First-principles data

DFT (PBEsol) run on HfZrZn2Ga4 (I4/mmm), -0.5% biaxial strain in the (110) plane finished: density of states N(E) averaged over approximately E_F ± 0.2 eV = 0.259 states/eV per atom, elastic strain energy = 0.697 meV/atom, average in-plane stress (tensile positive) = -1.267 GPa
HISS run on CoPd₃ (P4/nmm) finished: theoretical band-gap energy = 0.0 eV
r2SCAN meta-GGA run on CoNi₂Ta (Amm2) finished: volume per atom = 12 Å^3/atom
TM run on C₂₆H₁₈N₄Ni (Cmc2₁), at 1.5 GPa finished: electron effective mass m* = 2.14 mₑ